Compound & System & Method & Remark & E_a for diffusion [eV] \\
\hline
single N atom inserted into amorphous Ta75Si25 & no ZPVE, mean of per-cell values & PBEsol on rescaled r2SCAN geometries & not checked against measurements; the glass itself settled at a site, which makes this unsure; a most stable site has a host atom moved to another place, and a lower one may have been missed; for H in metallic glasses such barriers are mostly above the measured ones; a learned potential made the glass & 2.57 \\